Calculated properties

Formula  Symmetry  System  Functional  Result
Mo₂SSe₂Te  -  point defect Br_S in a sheet, x_Br = 16.7%  r2SCAN  out-of-plane distance between the outermost atoms 3.631 Å; mean dopant–neighbour distance over the 3 closest atoms 2.637 Å; change in the in-plane area per atom 1.308 %
Ta₉As₂Te₁₆  P1, No. 1  middle pair  rVV10  DOS within ~0.4 eV of EF 0.419 states/eV per atom
alpha-cristobalite GeO₂(001) surface  P4₁2₁2, No. 92  9.0 Å thick film  r2SCAN  IP 8.35 eV
Y6C2NTe3  C2/m  -  r2SCAN  DOS within ~0.4 eV of EF 0.242 states/eV per atom